Computed values

When substitutional Sn on the Mo site (Sn_Mo) in MoN (molybdenum mononitride) (space group Pnma) is calculated with r²SCAN (remark: not checked against measurements; the perfect host can distort, which makes this less sure), the dissolution energy of Sn with elemental bulk Sn and Mo as reference states is 4.15 eV.
When a C atom (in a molecule with no bond to the surface; bonded to 3 H and N; one of 4 alike) of intact adsorbed W(NtBu)2(NMe2)2 on β-Si3N4(0001) with 6.0 NH2 and 6.0 NH per nm² (coverage 0.67 per nm²) is calculated with PBEsol ΔSCF on r2SCAN+rVV10 geometries (remark: not checked against measurements), the C 1s binding energy shift with respect to C bonded to 3 H and N in gas-phase BTBMW is -0.95 eV.
We ran HSE06 on the Cl-O pair (Cl_Se–O_Se) in 2H-tungsten diselenide (2H polytype, at the measured lattice, charge 0, Cs symmetry, local vibrational mode: the highest of 4, mainly a stretch of W-O) and found that its harmonic vibrational frequency (72-site supercell, single k-point) is 517 cm-1.
We ran r²SCAN on R-3c α-Ga2O3 with 1.56% Nb_Ga (Nb concentration 6.5×10²⁰ cm⁻³) (neutral dopants in a periodic supercell, undoped r2SCAN lattice parameters, without SOC) (remark: the same calculation in HSE06 missed its lab check; dopant states pin the Fermi level, so the carrier count is an estimate) and found that its calculated doping-induced band gap change between the host-like band edges is 0.067 eV.
When the reaction HF(g) → HF(surface, split or whole) on rearranged bare monoclinic ZrO2(001) after adsorption of 0.9 HF/nm² (simulation cell with a 1.07 nm² cross-section parallel to the surface) is calculated with rev-vdW-DF2//r2SCAN+rVV10 (remark: not checked against measurements), the average reaction energy from zero to this coverage is -2.49 eV.
When the reaction Ru(Me-amd)2(CO)2* → Ru(Me-amd)(CO)2* + Me-amd* on Ru(0001) precovered with 12.6 Si per nm² (1.59 nm² cell, Me-amd: N,N'-dimethylacetamidinate) is calculated with harmonic transition-state theory on RPBE//rev-vdW-DF2 (remark: the layer has a lower arrangement that the search missed; the surface itself rearranges; the search may have missed a lower arrangement of the layer; the path may rise further; only an estimate, as no saddle converged; may be too fast, as any rise to the separated fragments isn't counted), the log10 of the reactive sticking coefficient at 300 °C is -11.1.
When a C atom (in C8H19N2Ta; bonded to 2 H, N and C; one of 2 alike) of the adsorbed product of the step O-H* + O-Ta(NtBu)(NEt2)2* → (O)2Ta(NtBu)(NEt2)* + HNEt2 (earlier: Ta(NtBu)(NEt2)3 binds at O-H and loses NEt2 as HNEt2) on amorphous InGaZnO4 surface at a coverage of 6.9 OH per nm² (at a coverage of 0.86/nm²) is calculated with HSE06 ΔSCF on r2SCAN+rVV10 geometries (remark: its lab check passed, but had no case like this; one small patch, and a learned potential made the glass; the surface is metastable, as it has a lower form; the product may have lower forms), the C 1s binding energy (referenced to the vacuum level of the adsorbate-free surface, calibrated to one measured line) is 289.90 eV.
We ran PBEsol on HSE06 geometries on the Y-vacancy pair (Y_Al–v_N) in 2H-aluminum nitride (charge +2, spin 1/2, about Cs symmetry, nucleus: Al with 4 N at 1.86 to 1.91 Å, 2.92 Å from the atom with the most spin, mean of 2 alike) (remark: the isotropic part lacks core polarization) and found that its isotropic component of the aluminum-27 hyperfine interaction is 10.1 MHz and its axial part b of the aluminum-27 hyperfine interaction (A∥ = A_iso + 2b) is 0.69 MHz.